First-principles data

Task: estimate the r²SCAN result for PtRhF6 (P-1).
Answer: shear modulus 26.4 GPa, Young's modulus 68.7 GPa, Poisson ratio 0.30, density 6.88 g/cm³, hydrostatic bulk modulus 55.3 GPa and universal anisotropy index 3.4

Task: estimate the r²SCAN result for Sc2Zr3Zn2 (R3m).
Answer: shear modulus 43.7 GPa, Young's modulus 112 GPa, Poisson ratio 0.28, density 5.66 g/cm³, hydrostatic bulk modulus 85.2 GPa and universal anisotropy index 0.98

Q: What does r²SCAN give for Ti4SnC2As (P-6m2)?
A: The shear modulus is 110 GPa, the Young's modulus is 268 GPa, the Poisson ratio is 0.22, the density is 6.03 g/cm³, the hydrostatic bulk modulus is 161 GPa and the universal anisotropy index is 0.03.

Task: estimate the r²SCAN result for La4Ga3 (R-3).
Answer: shear modulus 11.4 GPa, Young's modulus 31.4 GPa, Poisson ratio 0.38, density 6.49 g/cm³, hydrostatic bulk modulus 38.6 GPa and universal anisotropy index 2.7